DFT results

compound	space group	functional	real permittivity ε′ at 633 nm	imaginary permittivity ε″ at 633 nm
tetragonal Ir₃Ga	I4/mmm, tetragonal	r²SCAN	7.8	40
monoclinic LaAsSe	P2₁/m, monoclinic	r²SCAN+rVV10	11	7.7
Sr2Au2Al3	C2/m	r²SCAN	-5.4	17
tetragonal Ba₂Au₅Ga₃	P-4m2, tetragonal	r²SCAN	-11	17
hexagonal W₂Fe₃Co	P6₃/mmc, hexagonal	r²SCAN	4.4	33
rhombohedral Rh₄Zn₃Ge	R-3m, rhombohedral	r²SCAN	2.1	17
tetragonal La₂ScPt₃Sn₄	P-4m2, tetragonal	r²SCAN	2.5	16
tetragonal LaPtIn₃	I4mm, tetragonal	r²SCAN	-2.2	18
tetragonal CaIn₃	I4/mmm, tetragonal	r²SCAN	-22	17
Sc3MgIr4	R-3m	r²SCAN	-8.2	14
Ta10Ge7	P-31m	r²SCAN	-1.0	23
orthorhombic YPt₅Sn₂	Immm, orthorhombic	r²SCAN	-0.13	19